Calculated properties

When O(i)–Nb(Hf) in baddeleyite-type HfO2 (charge 0, spin 1/2, about C1 symmetry, nucleus: Nb with 7 O at 1.93 to 2.33 Å, part of the defect, 3.66 Å from the atom with the most spin) is calculated with DFT-HSE06 (remark: transition-metal guests' couplings missed their lab check; this charge is never the stable one), the ⁹³Nb isotropic hyperfine coupling constant is 0.13 MHz and the anisotropic hyperfine constant b of ⁹³Nb (A∥ = a + 2b) is 0.35 MHz.